DFT results

Within HSE06 ΔSCF on r2SCAN+rVV10 geometries, a surface Hf atom (bonded to 5 O and F, and to O of the adsorbate; 3.3 Å below the adsorbate-free surface's top heavy atom) beside intact adsorbed hexafluoroacetylacetone (enol) on amorphous HfO2 surface at a coverage of 6.7 F atoms per nm² (adsorbed at an areal density of 0.84/nm²) (remark: its lab check passed, but had no case like this; one small patch, and a learned potential made the glass; the surface is metastable, as it has a lower form; its calibration, in a metal, may not carry over; a bond of the surface opens; less sure for a transition metal in a compound) is found to have a BE(Hf 4f7/2) relative to E_vac of the surface prior to adsorption (single-line experimental calibration) of 22.43 eV.